{"compound": "Al(CH3)* on Rh(100)", "system": "1.16 nm² cell", "method": "r2SCAN+rVV10//rev-vdW-DF2", "remark": "not checked against measurements; the surface itself rearranges; a forced packing, past saturation", "mean formation energy per adsorbate at 13.8 per nm², against Al(s), CH4(g) and H2(g) [eV]": -0.42}